First-principles data

[PBEsol on HSE06 geometries] 4H-SiC [P63mc], Si-site Ta (Ta_Si), 4H polytype, charge 0, spin 1/2, on the quasi-cubic site of Si, about C1 symmetry, nucleus: Si with 4 C at 1.85 to 1.89 Å, 3.18 Å from the atom with the most spin, mean of 2 alike (remark: not fully relaxed; the isotropic part lacks core polarization): ²⁹Si isotropic hyperfine coupling constant = -35.3 MHz, ²⁹Si anisotropic HFCC A_aniso (A∥ = A_iso + 2A_aniso) = -1.43 MHz